Calculations on Ca7Fe8BTe8O48 (space group P1, triclinic) with r²SCAN+U yield a ΔEf of -1.8 eV atom⁻¹. With r²SCAN, we obtain for scheelite-type potassium perruthenate a ΔEf of -1.2 eV atom⁻¹. Calculations on Ni3Rh3GeAs3 (space group P-6m2, hexagonal) with r²SCAN yield a ΔEf of -0.4 eV atom⁻¹. Calculations on CsBC7 (space group Pmmm) with r²SCAN yield a ΔEf of -0.1 eV atom⁻¹.